First-principles data

| Formula | Space group | Case | Functional | Remark | Total energy with respect to the P2/m-ordered phase [meV per atom] |
|---|---|---|---|---|---|
| CaLaY2Te4 | Imma | Imma order with 46% unlike pairs | optB86b-vdW | doubtful: it includes the strain energy of another functional's geometry | -0.025 |
| Li2CdPbO4 | Cmmm | - | SevenNet-l3i5 (machine-learned potential) | - | 13.89 |
| PbCdSn2Se4 | Cmmm, #65 | - | r2SCAN | - | -14.92 |
| InSbSe4 | P-1, #2 | - | r2SCAN+D3(BJ) | doubtful: it includes the strain energy of another functional's geometry | -25.57 |